Simulation summary

3R-molybdenum sulfide selenide by DFT (LDA) => energy of mixing ΔE_mix (reference states: MoS2 and MoSe2, both in space group R3m) 3.209 meV per atom